Computed values

r2SCAN+rVV10 on rev-vdW-DF2 geometries run on bare CoSi2(111), ending in a Si-Co-Si trilayer, ordered monolayer of the phosphonic acid C12H27O3P (R-PO(OH)2 → RPO3H* + ½ H2, R = dodecyl) (remark: this kind of calculation missed its lab check; at one density or more, a proton has passed between the heads, so the equation gives their average form; at one density or more, includes a rearrangement of the surface) finished: more stable of the coverages 3.28 and 4.1 by energy per molecule = 4.10 molecules/nm²
r2SCAN+rVV10 run on non-polar orthorhombic (Pbcn) HfO2 with uncompensated vacancies on 3.12% of the O sites, constrained to polar-phase (001) (ε_biaxial = -2%), own most stable orientation, Hf32O62 per cell finished: volume per cation = 35.84 Å3, average in-plane stress (positive = tensile, negative = compressive) = -2.3 GPa
PBE0-D3(BJ)/SMD//B3LYP-D4 run on hydrolytic cleavage of the silicon–nitrogen bond of the SiCN model compound SiF3-N(CH3)SiH3 facilitated by aqueous H3PO4, with 3 extra explicit water molecules and 1 M etchant, via an associative route (remark: this method missed its lab check) finished: ΔG of the reactant complex vs. separated reactants (25 °C) = 27.0 kJ/mol, G_rel of the 1st TS (forming Si–O bond, 25 °C, zero at separated reactants) = 35.9 kJ/mol, ΔG(INT1, adduct) at 25 °C relative to separated reactants = 13.3 kJ/mol, ΔG(separated reactants → TS2) at 25 °C with 2 H transfers in TS2 = 31.5 kJ/mol, free energy of intermediate 2 (an adduct) with respect to the isolated reactants at 25 °C = -17.3 kJ/mol, relative Gibbs energy of the third transition state (Si-O bond formation, 25 °C, separated reactants = 0) = 6.7 kJ/mol
r2SCAN+rVV10 run on bare Rh(111), band of the bend of CH bonded to two C and Ru (the 6th highest in wavenumber of 6 such; 3 modes per cell) at the reacting site after the step RuCp2 → Ru(C5H5)* + C5H5*, 1.0 nm² cell (remark: the product may have lower forms) finished: fraction of the band's vibrational character from the assigned motion = 72 %
r2SCAN on r2SCAN+rVV10 geometries run on clean (0001) surface of titanium, C atom (in C5H14NSi; bonded to 3 H and N) of reacted SiMe3(NMe2) (split into C5H14NSi (on Ti) and H (on Ti)), surface concentration Γ = 0.84 nm⁻² (remark: other products may be lower) finished: initial-state Bader charge of C (no core hole) = 0.34 e, Bader charge on C in the core-hole state, including the charge of the hole = -0.81 e, ΔN_Bader of the adsorbate (core-hole state minus ground state, overestimates charge transfer) = 0.48
RPBE//rev-vdW-DF2 run on surface reaction Ru(PF3)5_ads → Ru(PF3)4_ads + PF3_ads on Ru(0001) with a H precoverage of 7.5 × 10¹⁴ atoms/cm², surface cell area 1.59 nm² (remark: the barrier may be too high, as the path starts above the reactants' lowest state; no saddle was found on the path; the reactant is unbound in this method, so this means little) finished: maximum energy along the proposed reaction path, relative to the adsorbed reactant = 2.53 eV
HSE06-D3//r2SCAN+rVV10 run on Hf(NMe2)4 adsorbed on hydroxylated monoclinic ZrO2(-111), with 2.3 terminal OH, 2.3 bridging OH and 2.3 H2O per nm², associative (non-dissociative) adsorption at 0.75 nm⁻² (remark: not checked against measurements; partly dissociated, with a bond stretched by over 18%; at best metastable, as a reacted form is lower in r2SCAN+rVV10; a bond of the surface opens) finished: E_slab+ads − E_slab − E_ads,free = -1.81 eV
r2SCAN with HSE06 band edges + a polaron self-interaction correction run on zinc-blende ZnSe, Bi replacing Zn, under the most favourable growth conditions for the dopant, Δμ_Bi = 0 eV and Δμ_Zn = -0.99 eV relative to the elemental phases (remark: not converged with the cell's size; not checked against measurements) finished: formation energy at the VBM for charge state 0 = 2.03 eV